DFT results

We ran HSE06 on wurtzite-phase Zn₀.₆₇Mg₀.₃₃O in which selenium occupies 8.33% of the anion positions (no applied stress, one SQS realization with cell contents Zn₃₂Mg₁₆O₄₄Se₄) (remark: not checked against measurements) and found that its lattice parameter a is 3.315 Å and its lattice constant c is 5.291 Å.